r2SCAN meta-GGA gives Ru4Co3NiAl8 (space group I4/mmm, no. 139) a calculated bandgap of 0.00 eV.
MACE-MPA-0 (machine-learned potential) gives neutral Li_i in Ge5Si2C (space group Cm, no. 8) (relative to the pure elements, supercell of 32 atoms) a formation energy E_f of -0.23 eV.
SOGGA predicts that neutral N_i in Pt2PdSi4 (space group R-3m, no. 166) (relative to the pure elements, supercell of 28 atoms) (remark: doubtful: it includes the strain energy of another functional's geometry) has a formation energy E_f of 0.70 eV.
PET-MAD-S 1.6 (machine-learned potential) gives neutral V_C in a sheet of Ta3CSe3 (relative to the pure elements, supercell of 28 atoms) a formation energy E_f of 2.98 eV.
rev-vdW-DF2 predicts that a sheet of YFBr2 (space group Immm) (4 layers) has a conduction band minimum below the vacuum level of 4.07 eV.
WC gives the (110) surface of PuRu (space group Pm-3m) (7.0 Å film) (remark: doubtful) a density of electronic states g(E) within roughly 0.2 eV on either side of the Fermi level of 2.850 states/eV per atom, a spin polarization near the Fermi level of 72.44 % and a largest local magnetic moment (spin contribution) of 4.746 μB.
r2SCAN meta-GGA gives the (001) surface plane of Mg2ZnO3 (space group P4/nmm, no. 129) (t_film = 12.7 Å) a conduction band minimum below the vacuum level of 2.98 eV.
r²SCAN+D3(BJ)-ATM predicts that a neutral Si vacancy (site 2 of 5) in Mo4Ge3Si5 (space group P4mm) (48-atom cell) has a density of electronic states g(E) within roughly 0.4 eV on either side of the Fermi level of 0.264 states/eV per atom.
HSE06 hybrid DFT predicts that CaTl2Br4 (space group C2/m, no. 12) has a calculated minimum direct band gap of 4.428 eV.
DFT (PBEsol) predicts that Mn2CoAl2B2 (space group Cmmm) has a bulk modulus B of 220 GPa.
DD-r²SCANH predicts that Ag substituting for Si in SiN2 (space group Pa-3) (1 in 16) (remark: doubtful: the run may have ended in a false, metastable or unconverged electronic or spin state) has a calculated largest gap near EF of 3.872 eV and a calculated gap between the highest occupied and lowest unoccupied levels of 0.000 eV.
HSE06 hybrid DFT gives Li_Ce in CeFe2P2 (space group I4/mmm, no. 139) (1/5 substitution) (remark: doubtful: it includes the strain energy of another functional's geometry) a ΔE_sub of 2.91 eV.
PET-OMat-S (machine-learned potential) predicts that the (11-20) surface plane of Ni5Cu (space group P-6m2, no. 187) (t_film = 4.9 Å) has a γ_surf of 2.30 J m-2.
r²SCAN+rVV10 predicts that a neutral Cu interstitial in CsFeMo2O8 (space group P-3) (36-atom cell) (remark: not the ground state) has a net spin magnetisation per cell of 14 μB and a largest local magnetic moment (spin contribution) of 3.928 μB.
r2SCAN meta-GGA gives S substituting for P in YPt3P (space group Pm) (1 in 6) a lattice parameter along the a axis of 3.976 angstrom, a b-axis lattice constant of 3.981 angstrom, a c of 5.493 angstrom, an average bond length at the dopant site (5 nearest neighbors) of 2.425 angstrom and a per-atom volume change ΔV/V0 of 0.234 %.
HSEsol gives NiAg2Al4 (space group I4mm) a calculated bandgap of 0.00 eV.